Simulation summary

## the gas-phase ligand exchange PtF6 + SiH3N(CH3)2 → Pt(N(CH3)2)F5 + SiH3F
transition-state theory with Eckart tunneling on PBE0-D3(BJ)//ωB97X-D3(BJ) results
remark: not checked against measurements; in ωB97M-V at 300 °C it's limited by collisions, so only an upper bound; one step's saddle wasn't found in DFT; needs a change of spin, so may be far slower; overstated, as the saddle lies below the reactants; a path in another spin may be far faster; strong spin-orbit coupling is left out
log10 of the triplet-channel high-pressure limiting rate coefficient in cm³ molecule⁻¹ s⁻¹ at 100 °C: -9.5
log10 of the triplet-channel high-pressure limiting rate coefficient in cm³ molecule⁻¹ s⁻¹ at 200 °C: -9.5
log10 of the triplet-channel high-pressure limiting rate coefficient in cm³ molecule⁻¹ s⁻¹ at 300 °C: -9.5
log10 of the triplet-channel high-pressure limiting rate coefficient in cm³ molecule⁻¹ s⁻¹ at 400 °C: -9.4

## gas-phase protolysis MoO2(acac)2 + HN(CH3)2 → MoO2(N(CH3)2)(acac) + Hacac, Hacac: acetylacetone (enol), acac: acetylacetonate
transition-state theory with Eckart tunneling on PBE0-D3(BJ)//ωB97X-D3(BJ) results
remark: the same calculation in ωB97M-V missed its lab check on rates
log10 of the high-pressure-limit rate constant (cm³ molecule⁻¹ s⁻¹) at 100 °C: -17.2
log10 of the high-pressure-limit rate constant (cm³ molecule⁻¹ s⁻¹) at 200 °C: -16.8
log10 of the high-pressure-limit rate constant (cm³ molecule⁻¹ s⁻¹) at 300 °C: -16.5
log10 of the high-pressure-limit rate constant (cm³ molecule⁻¹ s⁻¹) at 400 °C: -16.3

## reaction of Ta(CH3)2Cl2F with HF to form Ta(CH3)Cl2F2 and CH4 in the gas phase
transition-state theory with Eckart tunneling on PBE0-D3(BJ)//ωB97X-D3(BJ) results
remark: the same calculation in ωB97M-V missed its lab check on rates
log10 of the high-pressure-limit rate constant (cm³ molecule⁻¹ s⁻¹) at 100 °C: -15.4
log10 of the high-pressure-limit rate constant (cm³ molecule⁻¹ s⁻¹) at 200 °C: -15.0
log10 of the high-pressure-limit rate constant (cm³ molecule⁻¹ s⁻¹) at 300 °C: -14.7
log10 of the high-pressure-limit rate constant (cm³ molecule⁻¹ s⁻¹) at 400 °C: -14.4

## reaction of SiH2I2 with CH3CH2OH to form SiHI2OCH2CH3 and H2 in the gas phase
transition-state theory with Eckart tunneling on CCSD(T)//ωB97X-D3(BJ) results
remark: the same calculation in ωB97M-V missed its lab check on rates; its basis overbinds saddles with such heavy atoms, so the barrier is probably too low
log10 of the high-pressure-limit rate constant (cm³ molecule⁻¹ s⁻¹) at 100 °C: -30.6
log10 of the high-pressure-limit rate constant (cm³ molecule⁻¹ s⁻¹) at 200 °C: -27.5
log10 of the high-pressure-limit rate constant (cm³ molecule⁻¹ s⁻¹) at 300 °C: -25.4
log10 of the high-pressure-limit rate constant (cm³ molecule⁻¹ s⁻¹) at 400 °C: -23.8

## reaction of BI(CH3)2 with HI to form BI2CH3 and CH4 in the gas phase
transition-state theory with Eckart tunneling on PW6B95-D3(BJ)//ωB97X-D3(BJ) results
remark: the same calculation in ωB97M-V missed its lab check on rates
log10 of the high-pressure-limit rate constant (cm³ molecule⁻¹ s⁻¹) at 100 °C: -26.7
log10 of the high-pressure-limit rate constant (cm³ molecule⁻¹ s⁻¹) at 200 °C: -24.0
log10 of the high-pressure-limit rate constant (cm³ molecule⁻¹ s⁻¹) at 300 °C: -22.2
log10 of the high-pressure-limit rate constant (cm³ molecule⁻¹ s⁻¹) at 400 °C: -20.9

## formation of RhH(Me-amd)(CH3O)(CO)2 from Rh(Me-amd)(CO)2 and CH3OH by gas-phase oxidative addition, Me-amd: N,N'-dimethylacetamidinate
transition-state theory with Eckart tunneling on ωB97M-V//ωB97X-D3(BJ) results
remark: this method missed its lab check on rates; may be far slower at low pressure
log10 of the high-pressure-limit rate constant (cm³ molecule⁻¹ s⁻¹) at 100 °C: -39.2
log10 of the high-pressure-limit rate constant (cm³ molecule⁻¹ s⁻¹) at 200 °C: -34.1
log10 of the high-pressure-limit rate constant (cm³ molecule⁻¹ s⁻¹) at 300 °C: -30.7
log10 of the high-pressure-limit rate constant (cm³ molecule⁻¹ s⁻¹) at 400 °C: -28.2

## reaction of SiHF3 with H2 to form SiH2F2 and HF in the gas phase
transition-state theory with Eckart tunneling on CCSD(T)//ωB97X-D3(BJ) results
remark: the same calculation in ωB97M-V missed its lab check on rates
log10 of the high-pressure-limit rate constant (cm³ molecule⁻¹ s⁻¹) at 100 °C: -49.2
log10 of the high-pressure-limit rate constant (cm³ molecule⁻¹ s⁻¹) at 200 °C: -41.2
log10 of the high-pressure-limit rate constant (cm³ molecule⁻¹ s⁻¹) at 300 °C: -36.0
log10 of the high-pressure-limit rate constant (cm³ molecule⁻¹ s⁻¹) at 400 °C: -32.3

## the gas-phase protolysis MoO2I2 + HN(CH3)2 → MoO2(N(CH3)2)I + HI
transition-state theory with Eckart tunneling on ωB97M-V//ωB97X-D3(BJ) results
remark: this method missed its lab check on rates
log10 of the high-pressure-limit rate constant (cm³ molecule⁻¹ s⁻¹) at 100 °C: -19.2
log10 of the high-pressure-limit rate constant (cm³ molecule⁻¹ s⁻¹) at 200 °C: -18.2
log10 of the high-pressure-limit rate constant (cm³ molecule⁻¹ s⁻¹) at 300 °C: -17.5
log10 of the high-pressure-limit rate constant (cm³ molecule⁻¹ s⁻¹) at 400 °C: -17.0

## gas-phase formation of V(CH3)Cl3 and Al(CH3)2Cl from VCl4 and Al(CH3)3 via ligand exchange
transition-state theory with Eckart tunneling on PW6B95-D3(BJ)//ωB97X-D3(BJ) results
remark: not checked against measurements; part of the path wasn't followed, so the barrier may be higher; overstated, as the saddle lies below the reactants
log10 of the high-pressure-limit rate constant (cm³ molecule⁻¹ s⁻¹) at 100 °C: -12.0
log10 of the high-pressure-limit rate constant (cm³ molecule⁻¹ s⁻¹) at 200 °C: -12.5
log10 of the high-pressure-limit rate constant (cm³ molecule⁻¹ s⁻¹) at 300 °C: -12.8
log10 of the high-pressure-limit rate constant (cm³ molecule⁻¹ s⁻¹) at 400 °C: -12.9

## the gas-phase protolysis WH(O)F3 + H2 → WH2(O)F2 + HF
transition-state theory with Eckart tunneling on CCSD(T)//ωB97X-D3(BJ) (ωB97X-V for some structures) results
remark: the same calculation in ωB97M-V missed its lab check on rates; its basis overbinds saddles with such heavy atoms, so the barrier is probably too low
log10 of the high-pressure-limit rate constant (cm³ molecule⁻¹ s⁻¹) at 100 °C: -33.3
log10 of the high-pressure-limit rate constant (cm³ molecule⁻¹ s⁻¹) at 200 °C: -28.8
log10 of the high-pressure-limit rate constant (cm³ molecule⁻¹ s⁻¹) at 300 °C: -25.9
log10 of the high-pressure-limit rate constant (cm³ molecule⁻¹ s⁻¹) at 400 °C: -23.8

## gas-phase abstraction Ti(CH3)2Cp2 + H → Ti(CH2)(CH3)Cp2 + H2
transition-state theory with Eckart tunneling on ωB97M-V//ωB97X-D3(BJ) results
remark: not checked against measurements
log10 of the high-pressure-limit rate constant (cm³ molecule⁻¹ s⁻¹) at 100 °C: -13.7
log10 of the high-pressure-limit rate constant (cm³ molecule⁻¹ s⁻¹) at 200 °C: -13.1
log10 of the high-pressure-limit rate constant (cm³ molecule⁻¹ s⁻¹) at 300 °C: -12.6
log10 of the high-pressure-limit rate constant (cm³ molecule⁻¹ s⁻¹) at 400 °C: -12.3

## gas-phase formation of ReHCl4 and SiCl(CH3)3 from ReCl5 and SiH(CH3)3 via ligand exchange
transition-state theory with Eckart tunneling on PBE0-D3(BJ)//ωB97X-D3(BJ) results
remark: not checked against measurements; strong spin-orbit coupling is left out
log10 of the high-pressure-limit rate constant (cm³ molecule⁻¹ s⁻¹) at 100 °C: -16.3
log10 of the high-pressure-limit rate constant (cm³ molecule⁻¹ s⁻¹) at 200 °C: -16.0
log10 of the high-pressure-limit rate constant (cm³ molecule⁻¹ s⁻¹) at 300 °C: -15.8
log10 of the high-pressure-limit rate constant (cm³ molecule⁻¹ s⁻¹) at 400 °C: -15.6

## gas-phase abstraction Ti(N(CH3)2)2Cl2 + O → Ti(CH3NCH2)(N(CH3)2)Cl2 + OH
transition-state theory with Eckart tunneling on PW6B95-D3(BJ)//ωB97X-D3(BJ) results
remark: not checked against measurements; in ωB97M-V at 300 °C it's limited by collisions, so only an upper bound; overstated, as the saddle lies below the reactants; the pair may be trapped as a complex
log10 of the high-pressure-limit rate constant (cm³ molecule⁻¹ s⁻¹) at 100 °C: -9.2
log10 of the high-pressure-limit rate constant (cm³ molecule⁻¹ s⁻¹) at 200 °C: -9.2
log10 of the high-pressure-limit rate constant (cm³ molecule⁻¹ s⁻¹) at 300 °C: -9.1
log10 of the high-pressure-limit rate constant (cm³ molecule⁻¹ s⁻¹) at 400 °C: -9.1

## gas-phase protolysis NiCp2 + CH3SH → Ni(CH3S)Cp + CpH
transition-state theory with Eckart tunneling on r2SCAN-D4//ωB97X-D3(BJ) results
remark: the same calculation in ωB97M-V missed its lab check on rates
log10 of the high-pressure-limit rate constant (cm³ molecule⁻¹ s⁻¹) at 100 °C: -20.5
log10 of the high-pressure-limit rate constant (cm³ molecule⁻¹ s⁻¹) at 200 °C: -19.0
log10 of the high-pressure-limit rate constant (cm³ molecule⁻¹ s⁻¹) at 300 °C: -18.0
log10 of the high-pressure-limit rate constant (cm³ molecule⁻¹ s⁻¹) at 400 °C: -17.3

## RhCl2 + GeH3Cl abstraction channel of the gas-phase RhCl3 + GeH3 reaction
transition-state theory with Eckart tunneling on r2SCAN-D4//ωB97X-D3(BJ) results
remark: not checked against measurements; in ωB97M-V at 300 °C it's limited by collisions, so only an upper bound; a ground state's spin is unsure; needs a change of spin, so may be far slower; overstated, as the saddle lies below the reactants
common logarithm of the second-order rate constant k∞ in cm³/(molecule·s) at 100 °C via the doublet pathway: -9.5
common logarithm of the second-order rate constant k∞ in cm³/(molecule·s) at 200 °C via the doublet pathway: -9.5
common logarithm of the second-order rate constant k∞ in cm³/(molecule·s) at 300 °C via the doublet pathway: -9.4
common logarithm of the second-order rate constant k∞ in cm³/(molecule·s) at 400 °C via the doublet pathway: -9.4

## reaction of NbF5 with CH3CH2OH to form Nb(CH3CH2O)F4 and HF in the gas phase
transition-state theory with Eckart tunneling on ωB97M-V//ωB97X-D3(BJ) results
remark: this method missed its lab check on rates; overstated, as the saddle lies below the reactants
log10 of the high-pressure-limit rate constant (cm³ molecule⁻¹ s⁻¹) at 100 °C: -14.0
log10 of the high-pressure-limit rate constant (cm³ molecule⁻¹ s⁻¹) at 200 °C: -14.1
log10 of the high-pressure-limit rate constant (cm³ molecule⁻¹ s⁻¹) at 300 °C: -14.2
log10 of the high-pressure-limit rate constant (cm³ molecule⁻¹ s⁻¹) at 400 °C: -14.2

## the gas-phase insertion NbF5 + GeH2 → Nb(GeH2F)F4
transition-state theory with Eckart tunneling on CCSD(T)//ωB97X-D3(BJ) results
remark: the same calculation in ωB97M-V missed its lab check on rates; in ωB97M-V at 300 °C it's limited by collisions, so only an upper bound; overstated, as the saddle lies below the reactants; may be far slower at low pressure; its basis overbinds saddles with such heavy atoms, so the barrier is probably too low
log10 of the high-pressure-limit rate constant (cm³ molecule⁻¹ s⁻¹) at 100 °C: -9.5
log10 of the high-pressure-limit rate constant (cm³ molecule⁻¹ s⁻¹) at 200 °C: -9.5
log10 of the high-pressure-limit rate constant (cm³ molecule⁻¹ s⁻¹) at 300 °C: -9.4
log10 of the high-pressure-limit rate constant (cm³ molecule⁻¹ s⁻¹) at 400 °C: -9.5

## reaction of W(CH3)4(OH)2 with H2O to form W(CH3)3(OH)3 and CH4 in the gas phase
transition-state theory with Eckart tunneling on ωB97M-V//ωB97X-D3(BJ) results
remark: this method missed its lab check on rates
log10 of the high-pressure-limit rate constant (cm³ molecule⁻¹ s⁻¹) at 100 °C: -21.6
log10 of the high-pressure-limit rate constant (cm³ molecule⁻¹ s⁻¹) at 200 °C: -20.1
log10 of the high-pressure-limit rate constant (cm³ molecule⁻¹ s⁻¹) at 300 °C: -19.1
log10 of the high-pressure-limit rate constant (cm³ molecule⁻¹ s⁻¹) at 400 °C: -18.3

## the gas-phase protolysis WO(NH2)2F2 + NH3 → WO(NH2)3F + HF
transition-state theory with Eckart tunneling on PW6B95-D3(BJ)//ωB97X-D3(BJ) results
remark: the same calculation in ωB97M-V missed its lab check on rates
log10 of the high-pressure-limit rate constant (cm³ molecule⁻¹ s⁻¹) at 100 °C: -19.6
log10 of the high-pressure-limit rate constant (cm³ molecule⁻¹ s⁻¹) at 200 °C: -18.3
log10 of the high-pressure-limit rate constant (cm³ molecule⁻¹ s⁻¹) at 300 °C: -17.4
log10 of the high-pressure-limit rate constant (cm³ molecule⁻¹ s⁻¹) at 400 °C: -16.8

## gas-phase formation of MoO2(CH3)Cl and Ga(CH3)2Cl from MoO2Cl2 and Ga(CH3)3 via ligand exchange
transition-state theory with Eckart tunneling on ωB97M-V//ωB97X-D3(BJ) results
remark: not checked against measurements; overstated, as the saddle lies below the reactants
log10 of the high-pressure-limit rate constant (cm³ molecule⁻¹ s⁻¹) at 100 °C: -15.9
log10 of the high-pressure-limit rate constant (cm³ molecule⁻¹ s⁻¹) at 200 °C: -15.7
log10 of the high-pressure-limit rate constant (cm³ molecule⁻¹ s⁻¹) at 300 °C: -15.6
log10 of the high-pressure-limit rate constant (cm³ molecule⁻¹ s⁻¹) at 400 °C: -15.5

## the gas-phase ligand exchange MoOF4 + Al(C2H5)3 → MoO(C2H5)F3 + Al(C2H5)2F
transition-state theory with Eckart tunneling on PBE0-D3(BJ)//ωB97X-D3(BJ) results
remark: not checked against measurements; overstated, as the saddle lies below the reactants
log10 of the high-pressure-limit rate constant (cm³ molecule⁻¹ s⁻¹) at 100 °C: -9.6
log10 of the high-pressure-limit rate constant (cm³ molecule⁻¹ s⁻¹) at 200 °C: -9.8
log10 of the high-pressure-limit rate constant (cm³ molecule⁻¹ s⁻¹) at 300 °C: -10.5
log10 of the high-pressure-limit rate constant (cm³ molecule⁻¹ s⁻¹) at 400 °C: -11.1

## gas-phase ligand exchange SiH2I2 + Al(N(CH3)2)3 → SiHI2N(CH3)2 + AlH(N(CH3)2)2
transition-state theory with Eckart tunneling on PBE0-D3(BJ)//ωB97X-D3(BJ) results
remark: not checked against measurements; part of the path wasn't followed, so the barrier may be higher; a far lower saddle may exist; overstated, as the saddle lies below the reactants
log10 of the high-pressure-limit rate constant (cm³ molecule⁻¹ s⁻¹) at 100 °C: -14.0
log10 of the high-pressure-limit rate constant (cm³ molecule⁻¹ s⁻¹) at 200 °C: -14.4
log10 of the high-pressure-limit rate constant (cm³ molecule⁻¹ s⁻¹) at 300 °C: -14.6
log10 of the high-pressure-limit rate constant (cm³ molecule⁻¹ s⁻¹) at 400 °C: -14.8

## reaction of BBr3 with (CH3)3CNH2 to form BBr2NHC(CH3)3 and HBr in the gas phase
transition-state theory with Eckart tunneling on PW6B95-D3(BJ)//ωB97X-D3(BJ) results
remark: the same calculation in ωB97M-V missed its lab check on rates; overstated, as the saddle lies below the reactants
log10 of the high-pressure-limit rate constant (cm³ molecule⁻¹ s⁻¹) at 100 °C: -13.8
log10 of the high-pressure-limit rate constant (cm³ molecule⁻¹ s⁻¹) at 200 °C: -14.1
log10 of the high-pressure-limit rate constant (cm³ molecule⁻¹ s⁻¹) at 300 °C: -14.3
log10 of the high-pressure-limit rate constant (cm³ molecule⁻¹ s⁻¹) at 400 °C: -14.5

## vapor-phase conversion of Ru(CH2CHCH2)2 into Ru(CH2CHCH2)2(NH2)2 via N2H4 oxidative addition
transition-state theory with Eckart tunneling on r2SCAN-D4//ωB97X-D3(BJ) results
remark: the same calculation in ωB97M-V missed its lab check on rates; spin-contaminated; may be far slower at low pressure
log10 of the high-pressure-limit rate constant (cm³ molecule⁻¹ s⁻¹) at 100 °C: -12.5
log10 of the high-pressure-limit rate constant (cm³ molecule⁻¹ s⁻¹) at 200 °C: -13.0
log10 of the high-pressure-limit rate constant (cm³ molecule⁻¹ s⁻¹) at 300 °C: -13.2
log10 of the high-pressure-limit rate constant (cm³ molecule⁻¹ s⁻¹) at 400 °C: -13.4

## addition OsO4(g) + H2S(g) → OsO3(OH)(SH)(g)
transition-state theory with Eckart tunneling on r2SCAN-D4//ωB97X-D3(BJ) results
remark: not checked against measurements; may be far slower at low pressure
log10 of the high-pressure-limit rate constant (cm³ molecule⁻¹ s⁻¹) at 100 °C: -25.6
log10 of the high-pressure-limit rate constant (cm³ molecule⁻¹ s⁻¹) at 200 °C: -23.0
log10 of the high-pressure-limit rate constant (cm³ molecule⁻¹ s⁻¹) at 300 °C: -21.2
log10 of the high-pressure-limit rate constant (cm³ molecule⁻¹ s⁻¹) at 400 °C: -19.9

## protolysis of Al(CH3CH(CH3)O)(CH3)2 by PH3 in the gas phase, giving Al(CH3)2(PH2) and CH3CH(CH3)OH
transition-state theory with Eckart tunneling on PBE0-D3(BJ)//ωB97X-D3(BJ) results
remark: the same calculation in ωB97M-V missed its lab check on rates
log10 of the high-pressure-limit rate constant (cm³ molecule⁻¹ s⁻¹) at 100 °C: -22.1
log10 of the high-pressure-limit rate constant (cm³ molecule⁻¹ s⁻¹) at 200 °C: -20.4
log10 of the high-pressure-limit rate constant (cm³ molecule⁻¹ s⁻¹) at 300 °C: -19.2
log10 of the high-pressure-limit rate constant (cm³ molecule⁻¹ s⁻¹) at 400 °C: -18.3

## the gas-phase abstraction WO2Cl2 + GeH3 → WO2Cl + GeH3Cl
transition-state theory with Eckart tunneling on r2SCAN-D4//ωB97X-D3(BJ) results
remark: not checked against measurements; strong spin-orbit coupling is left out
log10 of the high-pressure-limit rate constant (cm³ molecule⁻¹ s⁻¹) at 100 °C: -16.7
log10 of the high-pressure-limit rate constant (cm³ molecule⁻¹ s⁻¹) at 200 °C: -15.9
log10 of the high-pressure-limit rate constant (cm³ molecule⁻¹ s⁻¹) at 300 °C: -15.5
log10 of the high-pressure-limit rate constant (cm³ molecule⁻¹ s⁻¹) at 400 °C: -15.1

## gas-phase formation of AlHF2 and SiF(CH3)3 from AlF3 and SiH(CH3)3 via ligand exchange
transition-state theory with Eckart tunneling on ωB97M-V//ωB97X-D3(BJ) results
remark: not checked against measurements
log10 of the high-pressure-limit rate constant (cm³ molecule⁻¹ s⁻¹) at 100 °C: -15.6
log10 of the high-pressure-limit rate constant (cm³ molecule⁻¹ s⁻¹) at 200 °C: -15.3
log10 of the high-pressure-limit rate constant (cm³ molecule⁻¹ s⁻¹) at 300 °C: -15.1
log10 of the high-pressure-limit rate constant (cm³ molecule⁻¹ s⁻¹) at 400 °C: -15.0

## the gas-phase protolysis WCl6 + CH3C(O)OH → W(CH3C(O)O)Cl5 + HCl
transition-state theory with Eckart tunneling on PBE0-D3(BJ)//ωB97X-D3(BJ) results
remark: the same calculation in ωB97M-V missed its lab check on rates; part of the path wasn't followed, so the barrier may be higher
log10 of the high-pressure-limit rate constant (cm³ molecule⁻¹ s⁻¹) at 100 °C: -26.4
log10 of the high-pressure-limit rate constant (cm³ molecule⁻¹ s⁻¹) at 200 °C: -23.9
log10 of the high-pressure-limit rate constant (cm³ molecule⁻¹ s⁻¹) at 300 °C: -22.2
log10 of the high-pressure-limit rate constant (cm³ molecule⁻¹ s⁻¹) at 400 °C: -21.0

## reaction of Ti(NH2)Br3 with NH3 to form Ti(NH2)2Br2 and HBr in the gas phase
transition-state theory with Eckart tunneling on PW6B95-D3(BJ)//ωB97X-D3(BJ) results
remark: the same calculation in ωB97M-V missed its lab check on rates
log10 of the high-pressure-limit rate constant (cm³ molecule⁻¹ s⁻¹) at 100 °C: -22.8
log10 of the high-pressure-limit rate constant (cm³ molecule⁻¹ s⁻¹) at 200 °C: -20.9
log10 of the high-pressure-limit rate constant (cm³ molecule⁻¹ s⁻¹) at 300 °C: -19.7
log10 of the high-pressure-limit rate constant (cm³ molecule⁻¹ s⁻¹) at 400 °C: -18.8

## the gas-phase ligand exchange Ni(acac)2 + SiH3N(CH3)2 → Ni(N(CH3)2)(acac) + SiH3OC(CH3)(CHC(CH3)(O)), acac: acetylacetonate
transition-state theory with Eckart tunneling on PW6B95-D3(BJ)//ωB97X-D3(BJ) results
remark: not checked against measurements; a ground state's spin is unsure; a far lower saddle may exist
log10 of the high-pressure-limit rate constant (cm³ molecule⁻¹ s⁻¹) at 100 °C: -25.1
log10 of the high-pressure-limit rate constant (cm³ molecule⁻¹ s⁻¹) at 200 °C: -22.8
log10 of the high-pressure-limit rate constant (cm³ molecule⁻¹ s⁻¹) at 300 °C: -21.8
log10 of the high-pressure-limit rate constant (cm³ molecule⁻¹ s⁻¹) at 400 °C: -21.1

## the gas-phase ligand exchange Ni(CH2CHCH2)2 + SiH3N(CH3)2 → Ni(CH2CHCH2)(N(CH3)2) + SiH3CH2CHCH2
transition-state theory with Eckart tunneling on ωB97M-V//ωB97X-D3(BJ) (ωB97X-V for some structures) results
remark: not checked against measurements; another path may be far faster
log10 of the high-pressure-limit rate constant (cm³ molecule⁻¹ s⁻¹) at 100 °C: -33.7
log10 of the high-pressure-limit rate constant (cm³ molecule⁻¹ s⁻¹) at 200 °C: -30.0
log10 of the high-pressure-limit rate constant (cm³ molecule⁻¹ s⁻¹) at 300 °C: -27.6
log10 of the high-pressure-limit rate constant (cm³ molecule⁻¹ s⁻¹) at 400 °C: -25.9